First-principles data

Calculations on the Zn_{Si}–C_{Si} complex in c-Si (charge 0, spin 1, about C3v symmetry, nucleus: Si with 4 Si at 2.35 to 2.37 Å, 2.35 Å from the atom with the most spin, mean of 6 alike) with hybrid DFT (HSE06) (remark: the isotropic part lacks core polarization) yield a ²⁹Si a_iso of -3.98 MHz and an A_dip(²⁹Si) (A∥ = A_iso + 2A_dip) of -2.61 MHz.
Calculations on the Nᵢ–N_{C} complex in 4H-SiC (4H polytype, charge +1, spin 1/2, on the quasi-cubic site of C, about Cs symmetry, nucleus: Si with 1 N at 1.72 Å and 3 C at 1.84 to 1.90 Å, 2.51 Å from the atom with the most spin) with r2SCAN on HSE06 geometries (remark: the isotropic part lacks core polarization) yield a ²⁹Si a_iso of -74.4 MHz and an A_dip(²⁹Si) (A∥ = A_iso + 2A_dip) of -4.53 MHz.
Calculations on the Sb_{N} defect in beta-Si₃N₄ (P6₃/m, hexagonal) (charge -3, spin 1/2, on the N site with 3 Si at a mean 1.74 Å, about C1 symmetry, nucleus: Si with 3 N at 1.82 to 1.84 Å and 1 Si at 2.40 Å, 3.04 Å from the atom with the most spin) with PBEsol on HSE06 geometries (remark: this charge is never the stable one; the isotropic part lacks core polarization) yield a ²⁹Si a_iso of -56.3 MHz and an A_dip(²⁹Si) (A∥ = A_iso + 2A_dip) of -8.24 MHz.
With r2SCAN on HSE06 geometries, we obtain for the Naᵢ defect in α-quartz SiO₂ (P3₂21, trigonal) (charge 0, spin 1/2, about C1 symmetry, nucleus: Si with 4 O at 1.69 to 1.76 Å, with the most spin) (remark: this charge is never the stable one; the isotropic part lacks core polarization) a ²⁹Si a_iso of -1132 MHz and an A_dip(²⁹Si) (A∥ = A_iso + 2A_dip) of -42.0 MHz.